DFT results

Co(ClO4)2 [R-3]; r2SCAN+rVV10; E_exf per unit area: 12.3 meV/Å^2
ordered Cd₀.₅Zn₀.₅Cl₂ [Cmcm, orthorhombic]; r2SCAN+rVV10; net magnetic moment μ: 0.00 μB/atom
Lu₂TaN₃I₂ [R3m, rhombohedral]; r2SCAN+rVV10; ΔH_f: -1.61 eV/atom
calciborite (CaB₂O₄); HSE06; calculated E_g (direct): 7.90 eV; ρ: 2.87 g cm⁻³ [lab value: density = 2.88 g/cm³ (calciborite, measured specific gravity)]
Ti₂GeH [I4/mcm, tetragonal]; r2SCAN; ΔH_f: -0.69 eV/atom
CsBiF6 [R-3]; PBE; ρ: 4.43 g cm⁻³; energy above the convex hull of competing phases: -225 meV per atom; cohesive energy E_c: 3.51 eV/atom
Mn₂O₃ [Imm2, orthorhombic]; HSE06; HSE06 band gap: 1.22 eV [lab value: Mn2O3 (ζ, perovskite, P-1): band gap = 0.45 eV (direct)]
KCrF₃ [I4/mcm, tetragonal]; r2SCAN+rVV10; ρ: 3.43 g cm⁻³; cohesive energy E_c: 4.37 eV/atom
Cs2GaIO6 [P-3m1]; r2SCAN+rVV10; ρ: 5.08 g cm⁻³; cohesive energy E_c: 3.65 eV/atom
(SBrF₂)(BF₄) [P-1, triclinic]; r2SCAN+D4; average volume per atom: 16.4 Å^3/atom
TlFe₃Te₃ [P6₃/m, hexagonal]; r2SCAN+rVV10; ΔH_f: -0.11 eV/atom
LaRuRhP₂ [P4/nmm, tetragonal]; r2SCAN; ρ: 7.52 g cm⁻³; energy above the convex hull of competing phases: 35 meV per atom; cohesive energy E_c: 5.65 eV/atom; N(E_F): 0.53 per eV per atom
VBrOF6 [P-1]; HSE06; calculated E_g (direct): 4.40 eV
KVF₃ [P6₃/mmc, hexagonal]; r2SCAN; ΔH_f: -3.00 eV/atom
elpasolite-type K₂NaGaF₆ [Fm-3m, cubic]; r2SCAN0; net magnetic moment μ: 0.00 μB/atom
Sr₂FeRuO₆ [P-1, triclinic]; r2SCAN; ΔH_f: -2.17 eV/atom
Rb₂(OH)₂·H₂O [Pm, monoclinic]; r2SCAN+rVV10; average volume per atom: 13.5 Å^3/atom
arsenopyrite-type FeAsSe; PBEsol; ΔH_f: -0.42 eV/atom
B₂O₃ [P6₃/m, hexagonal]; HSE06; calculated E_g (direct): 8.50 eV
P4Br3Cl11 [R3]; r2SCAN+D4; ρ: 2.29 g cm⁻³; energy above the convex hull of competing phases: 48 meV per atom
PSO₂F₅ [P1, triclinic]; r2SCAN+D4; ρ: 2.42 g cm⁻³; energy above the convex hull of competing phases: 20 meV per atom
Y₃GaI₃ [P-31m, trigonal]; PBE; net magnetic moment μ: 0.00 μB/atom
Ni2SiAs [P21/m]; r2SCAN; ρ: 6.96 g cm⁻³; energy above the convex hull of competing phases: 84 meV per atom; cohesive energy E_c: 4.55 eV/atom; N(E_F): 0.42 per eV per atom
La₂Pt₃Pb₂Bi₂ [I-4m2, tetragonal]; r2SCAN+rVV10; net magnetic moment μ: 0.00 μB/atom